Computed values

## α-cristobalite SiO₂(101) surface with 4.9 Si-CH₃ groups per nm², etch step (*O)3Si(CH3) + HF(g) + H2O(g) → (*O)2SiF(CH3) + *OH + H2O(g) (HF breaking the Si-O back bond, with H2O as the proton's relay), computational cell spanning 1.63 nm² in the surface plane
rev-vdW-DF2//r2SCAN+rVV10 results
remark: not checked against measurements
pre-reaction coadsorption energy of the two molecules (negative values indicate binding): -0.87 eV
reaction energy from separated reactants to separated products: 0.62 eV
energy of the separated products relative to the separated reactants for the best site found: -0.42 eV
ΔE_rxn from isolated reactants to adsorbed products (before desorption): 0.48 eV

## β-Si₃N₄(0001) with respective NH₂ and NH surface densities of 6.0 and 6.0 nm⁻², reaction N-Zr(C5H5)(NMe2)2* + NH3 + NH3 → N-Zr(C5H5)(NH2)(NMe2)* + HNMe2 + NH3 (co-reactant's ligand exchange; following N-H* + ZrCp(NMe2)3 → N-Zr(C5H5)(NMe2)2* + HNMe2; the grafted Zr is bonded to one NH of the surface), calculated in a cell of 1.50 square nanometers
rev-vdW-DF2//r2SCAN+rVV10 results
remark: not checked against measurements
joint adsorption energy of both molecules before reaction, negative if bound: -0.58 eV
reaction energy from separated reactants to separated products: 0.23 eV
reaction energy ΔE at the best site sampled, with reactants and products at infinite separation: -0.06 eV
E(adsorbed products before desorption) − E(separated reactants): -0.29 eV
desorption energy of both gaseous products: 0.52 eV